compound  space group  functional  rms displacement along one axis at 0 K (Ti) [Å]  rms displacement along one axis at 0 K (W) [Å]
TiW  Fd-3m  DFT-r2SCAN  0.043  0.029